- GdMnCu4 (001) surface (Cmmm, No. 65): r2SCAN surface formation energy 1.51 J m⁻²
- Ca2ZrTiO6 (P21/c, No. 14): r2SCAN magnetic moment 0.00 μ_B/atom
- infinite-layer SrFeO2: r²SCAN+U density ρ 5.25 g/cc, decomposition energy ΔEd (compound minus competing phases) 26 meV atom⁻¹
- GeWO4 (P213, No. 198): r²SCANh low-frequency dielectric constant 11.5
- CaHfZrN3 (P3m1, No. 156): r2SCAN average volume per atom 12.6 A^3/atom
- MgBe2S3 (Cmc21, No. 36): Slack's formula on r²SCAN+rVV10's elastic constants Slack-model lattice thermal conductivity κL at 300 K 7.4 W/m-K
- Cs4TeI2 (I4/mmm, No. 139): r²SCAN+rVV10 bulk modulus K 12 GPa
- MgFe2PdO6 (R3, No. 146): r²SCAN+U formation energy -1.62 eV per atom
- Mn2AlHfSiN5 (P21), temperature: 300, grain: 20: Boltzmann equation in PET-OMat, on a structure that the potential relaxed and DFT didn't (remark: without scattering by spins) lattice thermal conductivity along the b axis at 300 K from the Boltzmann transport equation with a machine-learning potential 12.13 W/m-K, κph ∥ c (300 K, BTE, ML potential) 11.13 W/m-K, average lattice thermal conductivity at 300 K for a grain size of 20 nm (BTE, machine-learning potential) 2.35 W/m-K
- In2Ga2AsP3 (C2, No. 5): HSE06 calculated smallest direct gap 1.63 eV
- 6R-calcium digermanide: r2SCAN average volume per atom 23.4 A^3/atom
- Pb3Sn2O10 (C2/m, No. 12), temperature: 300: Boltzmann equation in PET-MAD, on a structure that the potential relaxed and DFT didn't MLIP-BTE fraction of phonon thermal conductivity arising from intermode tunneling at 300 K 2.67 %, 4-phonon scattering normalised by total scattering for heat-transporting modes at 300 K (phonon Boltzmann equation, MLFF) 8.4 %, mean free path above which phonons carry half of the heat at 300 K (Boltzmann transport, machine-learned potential) 38.4 nm, lattice thermal conductivity along the a axis at 300 K from the Boltzmann transport equation with a machine learning interatomic potential 7.34 W/m-K, lattice thermal conductivity along the b axis at 300 K from the Boltzmann transport equation with a machine-learning potential 18.09 W/m-K, κph ∥ c (300 K, BTE, ML potential) 8.06 W/m-K
- KBa3Hf2Nb2O12 (P4/mmm): r²SCAN+rVV10 average volume per atom 13.8 A^3/atom
- RhTaO4 (I41md): r2SCAN average volume per atom 11.2 A^3/atom
- Os4Ge3Si (R3, No. 146): r2SCAN formation energy 0.01 eV per atom
- chalcopyrite magnesium germanium diphosphide (103) surface: r2SCAN surface formation energy 0.89 J m⁻²
- AgScS2 (Fd-3m, No. 227): HSE06 calculated bandgap energy 2.30 eV
- CaMnGe (P4/nmm, No. 129): r2SCAN formation energy -0.63 eV per atom
- BaSrW2O2N4 (Pc): r²SCANh, of the electrons alone, at long wavelengths birefringence Δn 0.388, RI 2.614
- Ca5Sm2Rh (R-3m, No. 166), compare: mixture: BEEF-vdW against the same mixture relaxed again E(compound) − E(competing-phase mixture) in BEEF-vdW 48 meV atom⁻¹
- TiIrSbO6 (P42nm): r2SCAN bulk modulus K 237 GPa
- Ti4AlSiN2 (Amm2, No. 38): r2SCAN average volume per atom 12.5 A^3/atom
- Li2HgSiTe4 (I-42m, No. 121), temperature: 600, bands: hse06, carriers: electrons, doping: 19: strained cells' stresses (r²SCAN+rVV10) longitudinal modulus M passed to AMSET 47 GPa
- chromium(IV) oxide (Pnma, No. 62): r2SCAN luminous transmittance in daylight (10 nm film) 84 %, LSPR quality factor −ε′/ε″ (λ = 633 nm) 0.00, spectral reflectance at 633 nm 11 %, reflectivity difference ΔR between polarisations at λ = 633 nm 6 points, a* − b* 17
- Ti3GaO (Cmcm): r2SCAN lowest principal value of ρe-ph at 300 K from r2SCAN with any correction for spin-orbit interaction 27.02 μΩ-cm
- Cu4Mg3MoO8 (R-3m, No. 166): r²SCAN+U average volume per atom 11.6 A^3/atom
- FeSi-type OsSi (P213): r2SCAN G 88 GPa, elastic modulus (E) 234 GPa
- LuCuO3 (Pnma, No. 62): r²SCAN+U, with HSE06's ε∞ highest zone-centre vibrational frequency including the LO shift 626 cm⁻¹
- Cs2NiSe16 (P42/nbc, No. 133): Boltzmann equation in r²SCAN+rVV10 proportion of κ_lat due to interband phonon tunnelling at 300 K (r2SCAN with vdW interactions) 66 %, ratio of maximum to minimum directional lattice thermal conductivity at 300 K from the Boltzmann transport equation with the r2SCAN functional 1.64, lowest principal lattice thermal conductivity at 300 K from the phonon Boltzmann equation with r2SCAN force constants 0.18 W/m-K, mean relative phonon linewidth at 300 K (dispersion-corrected r2SCAN) 6.8 %, lattice thermal conductivity (κxx + κyy + κzz)/3 at 300 K (r2SCAN, BTE) 0.26 W/m-K
- Rb2Te2 (Pbam, No. 55): HSE06 calculated smallest direct gap 1.74 eV, calculated Eg (with SOC) 1.59 eV
- 2H delafossite copper aluminum dioxide, temperature: 300: Boltzmann equation in r²SCAN lattice thermal conductivity (κxx + κyy + κzz)/3 at 300 K (r2SCAN, BTE) 63.07 W/m-K, lowest principal lattice thermal conductivity at 300 K from the phonon Boltzmann equation with r2SCAN force constants 55.49 W/m-K, ratio of maximum to minimum directional lattice thermal conductivity at 300 K from the Boltzmann transport equation with the r2SCAN functional 1.41, average phonon linewidth-to-frequency ratio at 300 K from the Boltzmann transport equation with r2SCAN 1.62 %, proportion of κL due to wave-like phonon tunnelling at 300 K (Boltzmann equation, r2SCAN) 0.35 % [experiment: CuAlO2 (delafossite, R-3m): thermal conductivity = 3.5 W/(m K) (298 K)]
- KMn2FeO6 (Cmcm, No. 63): r²SCAN+U density ρ 3.56 g/cc, decomposition energy ΔEd (compound minus competing phases) 5 meV atom⁻¹